DFT results

Compound, Space group, System, Functional, Remark, Result
Cd3Hg3S3TeSe2, "P31m, no. 157", -, Stillinger-Weber (force field), -, shear modulus (Hill average) 26.70 GPa; Young's modulus (Hill average) 69.03 GPa; highest zone-centre vibration of the computed cell 353.1 cm⁻¹; energy of mixing from CdHgSSe and CdHgSTe in the P3m1 structure 0.011 meV/atom
SnSSe, P21/m, "sheet, 2 layers", HSE, -, electron affinity 5.07 eV
CdSeO3, Pnma, "N substituting for O (1-fold site), 8.33% N", r²SCAN+D3(BJ), -, theoretical widest gap near the Fermi level 2.187 eV; theoretical gap between filled and empty levels 1.219 eV
Na2Ag3Cl5 (010) surface, "C2/m, no. 12", 7.9 Å thick film, PET-OMAD-S (machine-learned potential), -, surface energy 0.28 J/m2
TaSiC2 (11-20) surface, "P3m1, no. 156", 4.8 Å thick film, GGA-PBE, -, work function 4.23 eV
BiSbSTe2, "C2/m, no. 12", "atomically thin sheet, number of layers: 2", PBE0@PBE, -, electron affinity 4.05 eV
ordered Ga0.2Al0.8P, "Cm, no. 8", "neutral antisite gallium on the aluminum sublattice (Ga_{Al}) (site 3 of 4), 30-atom simulation cell, with respect to the elemental phases", r²SCAN+D3(BJ), doubtful: it includes the strain energy of another functional's geometry, defect formation energy 0.48 eV
Au3Ag, C2/m, "neutral O interstitial, 36-atom cell, Au-rich", GGA-PBEsol, -, defect formation energy 1.59 eV
PbGeCSi, "P3m1, no. 156", -, GGA-PBEsol, -, density of states within about 0.2 eV of the Fermi level 0.131 states/eV per atom
Heusler ScCu2In, Fm-3m, "(110) surface, 4.5 Å film", GGA-PBE, -, work function 3.95 eV
ordered Ge0.75Si0.25 (10-10) surface, "P63mc, no. 186", H-terminated 3.4 Å slab, LDA, -, ionization energy 4.99 eV
3R-MoS2, R3m, "sheet, 5 layers", LDA, -, theoretical band gap 0.77 eV